- rock salt vanadium(IV) carbide (space group Fm-3m), P_C, site fraction 1/16: PET-MAD-S 1.6 (machine-learned potential) substitution energy E_sub 1.45 eV
- MoNbAs2 (space group P-3m1), Ge_As (site 2 of 2), site fraction 1/16: r²SCAN substitution energy E_sub 0.51 eV
- PdTiGe (space group P-62m), Sb_Ge (next to 6 Pd and 3 Ti), site fraction 1/9: MS2 (remark: doubtful: it includes the strain energy of another functional's geometry) substitution energy E_sub 0.50 eV
- Cd2TeSe (space group P-4m2), V substituting for Cd, 1 in 16: PET-OMat-S (machine-learned potential) substitution energy E_sub 1.14 eV
- SnGeSiN4 (space group Pm), Bi substituting for Sn (site 1 of 2), 1 in 4: r²SCAN substitution energy E_sub 3.34 eV
- GaAl2BNP3 (space group Amm2), Si_N, site fraction 1/4: MACE-MPA-0 (machine-learned potential) substitution energy E_sub 2.78 eV
- defect chalcopyrite cadmium indium telluride, Ga_Cd, site fraction 1/5: r²SCAN (remark: doubtful) substitution energy E_sub 1.08 eV
- Zn2CdMgS4 (space group R3m), Al_Zn (site 2 of 2), site fraction 1/8: PBE+D3(BJ) (remark: doubtful: it includes the strain energy of another functional's geometry) substitution energy E_sub 0.75 eV
- Co2IrTa (space group P4/mmm), Pd_Ir, site fraction 1/8: GGA-PBEsol (remark: doubtful: it includes the strain energy of another functional's geometry) substitution energy E_sub 0.48 eV
- WTaS4 (space group P-6m2), Cl_S (next to 3 Ta), site fraction 1/16: optB86b-vdW (remark: doubtful: it includes the strain energy of another functional's geometry) substitution energy E_sub -0.65 eV
- SnNbS2Se2 (space group P2/m), N_S, site fraction 1/8: optB88-vdW substitution energy E_sub 1.31 eV
- AlInScN3 (space group P-3m1), O_N (next to 6 In), site fraction 1/24: MACE-MPA-0+D3(BJ) (machine-learned potential) substitution energy E_sub -3.06 eV
- Cs2ZnBr4 (space group Pnma), Te substituting for Br (site 3 of 3), 1 in 16: SevenNet-0 (machine-learned potential) substitution energy E_sub 2.32 eV
- ZrTi2N3 (space group P-3m1), Hf substituting for Zr, 1 in 4: GGA-PBEsol (remark: doubtful) substitution energy E_sub -0.14 eV
- CoNi3Si8 (space group Cmmm), Au substituting for Ni (site 1 of 2), 1 in 6: GGA-PBE (remark: doubtful: it includes the strain energy of another functional's geometry) substitution energy E_sub 2.39 eV
- rubidium auride (RbAu) (space group Pm-3m), Zn_Au, site fraction 1/16: GGA-PBE (remark: doubtful) substitution energy E_sub 0.76 eV
- Mo3WS5Se3 (space group Pm), As_Se (next to 3 Mo), site fraction 1/6: PBE+D3(BJ) substitution energy E_sub 1.39 eV
- SnSi5C6 (space group Cm), B_Si (site 3 of 5), site fraction 1/10: AM05 (remark: doubtful: it includes the strain energy of another functional's geometry) substitution energy E_sub 2.13 eV
- disilicon dinitride oxide (Si2N2O) (space group Cmc2_1), Al_Si, site fraction 1/12: GGA-PBE substitution energy E_sub 1.60 eV
- LaYAuCuO4 (space group P-6m2), Mn substituting for Cu, 1 in 6: r²SCAN substitution energy E_sub -0.45 eV
- Cd5ZnSe6 (space group R3), Al substituting for Cd (site 2 of 3), 1 in 10: GGA-PBE (remark: doubtful: it includes the strain energy of another functional's geometry) substitution energy E_sub 0.40 eV
- Ta2Se (space group P4/nmm), Hf substituting for Ta (8-fold site), 1 in 16: vdW-DF-C09 (remark: doubtful: it includes the strain energy of another functional's geometry) substitution energy E_sub -1.18 eV
- pyrite-type gold diantimonide, As_Sb, site fraction 1/16: SevenNet-l3i5 (machine-learned potential) substitution energy E_sub 0.27 eV
- zinc telluride (ZnTe) (space group F-43m), Se_Te, site fraction 1/16: AM05 (remark: doubtful: it includes the strain energy of another functional's geometry) substitution energy E_sub -0.51 eV